Calculated properties

Calculations on the etch step (*Si)SiF3 + HF(g) + NH3(g) → *SiH + NH3(g) + SiF4(g) (HF breaking the last Si-Si back bond, with NH3 as the proton's relay; once the site has reacted with 2 HF) on Si(100)-(2×1):H with one H on each dimer atom (simulation cell with a 1.18 nm² cross-section parallel to the surface) with ωB97M-V//r2SCAN+rVV10 with a CCSD(T) cluster correction (remark: r2SCAN+rVV10 missed its lab check on barriers; a higher saddle may lie on the way) yield an activation barrier (from the adsorbed state) of 0.67 eV.
With DFT-r2SCAN, we obtain for a free-standing 1.2 nm thick (10-10) film of NbSi2 in P6222 (17 atomic layers, both faces Si-terminated and cut 0.66 Å above the next Si layer) a density of states at the Fermi level of 0.541 states/(eV atom).
With r2SCAN+rVV10//rev-vdW-DF2, we obtain for the reaction CH₃CH₂I* → CH₃CHI* + H* on Ru(0001) precovered with 1.3 COD per nm² (1.59 nm² cell, cod: 1,5-cyclooctadiene) (remark: the same calculation in rev-vdW-DF2 missed its lab check on clean surfaces' barriers; a lower path, on which other bonds change too, may exist; any barrier to entering the layer is left out; a reactant or product has no intact minimum; further bonds break past the saddle) an energy of the transition state relative to the gas-phase reactant of -0.52 eV.
With RPBE, we obtain for Lu2Au2In in P4/mbm (remark: not checked against measurements; the phonons aren't converged; the lattice has imaginary phonons at 295 K in one or more functionals) a product ρλ of resistivity and mean free path (constant mean free path, along a) of 24.0 ×10⁻¹⁶ Ω m², a product ρλ of resistivity and mean free path (constant mean free path, along c) of 9.35 ×10⁻¹⁶ Ω m² and a product ρλ of resistivity and mean free path (constant mean free path, averaged over directions) of 15.8 ×10⁻¹⁶ Ω m².
With r2SCAN+rVV10, we obtain for the reaction H2 → H* + H* (dissociative adsorption) on W(110), with half a layer of O in threefold hollows (2×1) (1.13 nm² cell) a H-H distance at the transition state (a bond that the reaction breaks) of 0.76 Å and a lower bound on the transition state's imaginary frequency of 271 cm-1.
With transition-state theory with Eckart tunneling on PBE0-D3(BJ)//ωB97X-D3(BJ), we obtain for the gas-phase protolysis Pt(CH3)(cod)(OH) + H2O → Pt(cod)(OH)2 + CH4 (cod: 1,5-cyclooctadiene) (remark: the same calculation in ωB97M-V missed its lab check on rates) a log10 of the rate constant in cm³ molecule⁻¹ s⁻¹ (100 °C, high-pressure limit) of -35.7, a log10 of the rate constant in cm³ molecule⁻¹ s⁻¹ (200 °C, high-pressure limit) of -31.3, a log10 of the rate constant in cm³ molecule⁻¹ s⁻¹ (300 °C, high-pressure limit) of -28.3 and a log10 of the rate constant in cm³ molecule⁻¹ s⁻¹ (400 °C, high-pressure limit) of -26.1.
With DD-RSH-CAM, we obtain for Fe on Mg's site in MgZnO2 in Pmc21 (an ordered alloy) (remark: this method missed its lab check) a highest stable charge of 1 e and a lowest stable charge of 0.00 e.
Calculations on the Vac_O–Si_Hf complex in HfO₄Si in No. 141 (charge -1, spin 1/2, about C1 symmetry, nucleus: Hf with 7 O at 2.06 to 2.32 Å, 3.92 Å from the atom with the most spin) with DFT-HSE06 (remark: the isotropic part lacks core polarization) yield a principal ¹⁷⁷Hf hyperfine value (smallest in size) of 1.11 MHz, a principal ¹⁷⁷Hf hyperfine value (middle in size) of 1.59 MHz and a principal ¹⁷⁷Hf hyperfine value (largest in size) of 3.64 MHz.
With HSE06 ΔSCF on r2SCAN+rVV10 geometries, we obtain for a surface Zr atom (bonded to 6 O, and to N of the adsorbate; 1.4 Å below the adsorbate-free surface's top heavy atom; one of 2 alike) beside intact adsorbed Hf(NEtMe)4 on hydroxylated monoclinic ZrO2(-111), with 4.5 bridging OH per nm² (coverage 0.75 per nm²) (remark: its lab check passed, but had no case like this; its calibration, in a metal, may not carry over; at best metastable, as a reacted form is lower; a bond of the surface opens; less sure for a transition metal in a compound) a core-level Zr 3d5/2 binding energy (from the vacuum level of the adsorbate-free surface, calibrated to one measured line) of 186.14 eV.
Calculations on the aqueous cleavage of the Si-O bond of Si(OH)2F-OSiH3 (a cluster model of SiO2) by H3PO4 (1 further explicit water, etchant at 1 mol/L, associative path) with DLPNO-CCSD(T)/CBS//B3LYP-D4 plus ωB97M-V/SMD solvation (remark: this method missed its lab check; in ωB97M-V/SMD it lies below a neighboring minimum, so is no barrier from that side) yield a Gibbs energy of the third transition state relative to the separated reactants (Si-O breaks, 25 °C) of 59.3 kJ/mol.
With HSE06 ΔSCF on r2SCAN geometries, we obtain for a Ga atom (neighbours O at 1.85, 1.86 and 1.87 Å; H at 1.55 Å; nearest metal Ga at 3.04 Å; 1.55 Å from the defect) at an O vacancy holding one H (charge +1; as H on metal; the missing O was bonded to 3 Ga; nearest metals Ga at 1.9 Å, Ga at 2.1 Å, Ga at 2.4 Å, Ga at 3.4 Å and Ga at 3.6 Å) in amorphous In-Ga-O with In:Ga = 1:5 (remark: not checked against measurements; a learned potential made the glass; includes a lasting rearrangement of the glass; without the cell's charged background, about 0.2 eV higher per unit of positive charge) a core-level Ga 2p binding-energy shift (relative to its element's mean in the defect-free film) of -0.38 eV.
With HSE06 on r2SCAN geometries, we obtain for an O atom (bonded to 3 Ga; 3.61 Å from the defect) at an O vacancy holding two H (charge +2; as one H on metal and a hydroxyl; the missing O was bonded to 1 In, 1 Ga and 2 Zn; nearest metals Zn at 1.9 Å, Zn at 2.0 Å, Ga at 2.2 Å, In at 2.4 Å and Ga at 3.5 Å) in amorphous In-Ga-Zn oxide (In:Ga:Zn = 1:4:1) (remark: such values missed their lab check; a learned potential made the glass; the structure isn't a minimum in HSE06) a quadrupole coupling C_Q of ¹⁷O of 5.81 MHz.